Computed values

formula, system, method, remark, "offset of the highest occupied level from that of the polar Pca2_1 film, aligned at the anions [eV]", conduction-band offset relative to the polar Pca21 film (anion-aligned) [eV]
"lanthanum and niobium co-doped HfO2, monoclinic P21/c polymorph, 6.25% and 6.25% of cation sites respectively", "lattice-matched to the polar phase's (001) plane under +2% biaxial strain, own minimum-energy orientation, cation disorder from a single Hf28La2Nb2O64 SQS", HSE06 on r2SCAN+rVV10 geometries, not checked against measurements, 0.07, -0.07